Calculated properties

1. MoCp adsorbed on Mo(110) precovered with 10.7 O per nm², 1.12 nm² cell: RPBE//rev-vdW-DF2 (remark: the same calculation in rev-vdW-DF2 missed its lab check on clean surfaces; the layer has a lower arrangement that the search missed) formation energy relative to Mo(s), CH₄(g) and H₂(g) 6.28 eV
2. O-precovered Ru(0001) (11.8 O per nm²) with adsorbed CH₃O, A = 1.02 nm²: rev-vdW-DF2 (remark: this method missed its lab check on clean surfaces) formation energy taking CH₄(g), H₂O(g) and H₂(g) as reference states 0.99 eV, shift in adsorption energy vs. the clean surface (positive if weaker) 0.65 eV
3. N on O's site in amorphous In-Ga-Zn oxide (In:Ga:Zn = 2:3:1), at an O site originally bonded to Ga at 1.83 Å, In at 2.01 Å, In at 2.33 Å, Fermi level at the conduction band minimum, against ½N2 and ½O2: r2SCAN meta-GGA (remark: a learned potential made the glass; not checked against measurements, and a related check on crystals missed; one site in one model) formation energy in charge state +1 5.59 eV, formation energy in charge state -1 3.67 eV
4. SiH2CH3 adsorbed on Ni(111): RPBE//rev-vdW-DF2 (remark: the same calculation in rev-vdW-DF2 missed its lab check) formation energy taking CH₄(g), SiH₄(g) and H₂(g) as reference states -0.73 eV
5. SiHCl₂ adsorbed on the (101̄2) facet of NbSi₂ with Si as the terminating layer: r2SCAN+rVV10//rev-vdW-DF2 (remark: the same calculation in rev-vdW-DF2 missed its lab check) formation energy taking HCl(g), SiH₄(g) and H₂(g) as reference states -2.58 eV
6. MoO adsorbed on Mo/Si-terminated tetragonal MoSi2(110): r2SCAN+rVV10//rev-vdW-DF2 (remark: the same calculation in rev-vdW-DF2 missed its lab check) formation energy relative to Mo(s), H₂O(g) and H₂(g) 0.80 eV
7. adsorbed CHCHCHCHCHC on the Si termination of C49-TiSi₂(021) (indexed with a < c < b): RPBE//rev-vdW-DF2 (remark: the same calculation in rev-vdW-DF2 missed its lab check) E_form using CH₄ gas and H₂ gas as references 8.29 eV
8. N-doped amorphous In-Ga-O (one N_O, In:Ga = 3:1), n-type limit (E_F at the CBM), chemical potentials set by ½N₂ and ½O₂, original first shell of the O site: Ga at 1.93 Å, In at 2.14, 2.16 and 2.27 Å: r2SCAN meta-GGA (remark: a learned potential made the glass; not checked against measurements, and a related check on crystals missed; a single hole may be bound too weakly; one site in one model) formation energy in charge state 0 4.70 eV
9. interstitial H near the interface of nitrided SiO2 on 4H-SiC(11-20), 5.5 Å into the amorphous SiO2 from interface 1, bonded to 1 O at charge +1, bonded to 1 Si at charge -1, Fermi level at the VBM of 4H-SiC, against H2 molecules: HSE06 hybrid DFT (remark: one site in one model; not checked against measurements) defect formation energy in charge state 0 2.27 eV
10. cyclo-CCCH₂CH₂CCHCH₂CH₂ adsorbed on Ir(211): rev-vdW-DF2 (remark: this method missed its lab check) E_form using CH₄ gas and H₂ gas as references 5.55 eV
11. Cl-doped amorphous In-Ga-O (one Cl_O, In:Ga = 2:1), mean over sites, Fermi level at the conduction band minimum, against ½Cl₂ and ½O₂: HISS (remark: a learned potential made the glass; not checked against measurements; some sites trap no further electrons) formation energy in charge state +1 2.36 eV
12. CH₃C(CH₂)CH₂ adsorbed on the (110) facet of Mo₃Si with Si as the terminating layer: RPBE//rev-vdW-DF2 (remark: the same calculation in rev-vdW-DF2 missed its lab check) E_form using CH₄ gas and H₂ gas as references 4.10 eV
13. CH₃N(CH₃)CH₂CH₂NCH₃ on the Ni/Si-terminated (111) surface of NiSi: rev-vdW-DF2 (remark: this method missed its lab check) formation energy taking CH₄(g), NH₃(g) and H₂(g) as reference states 3.06 eV
14. Cl-doped amorphous Ga-Zn-O (one Cl_O, Ga:Zn = 1:2), n-type limit (E_F at the CBM), chemical potentials set by ½Cl₂ and ½O₂, original first shell of the O site: Ga at 1.92 Å, Zn at 1.96, 1.99 and 2.09 Å: DD-PBE0 (remark: a learned potential made the glass; not checked against measurements; one site in one model; includes a lasting rearrangement of the glass) formation energy in charge state +1 1.85 eV, formation energy in charge state -1 2.00 eV
15. Sc(cyclo[CCHCHCHCH])Cp adsorbed on Sc/Si-terminated ScSi(010) (axes c < a < b): optB88-vdW//rev-vdW-DF2 (remark: the same calculation in rev-vdW-DF2 missed its lab check; the program warned about an electronic state) formation energy relative to Sc(s), CH₄(g) and H₂(g) 7.58 eV
16. interstitial chlorine in amorphous InGaZnO₄ quenched at 270 K/ps, at a site where it is a chloride anion at net charge -1, Cl bound to neighboring Zn at 2.34 Å and In at 2.53 Å, electron chemical potential at the CBM, μ_Cl = ½μ(Cl₂): DD-PBE0 (remark: a learned potential made the glass; not checked against measurements; one site in one model) formation energy in charge state -1 -1.61 eV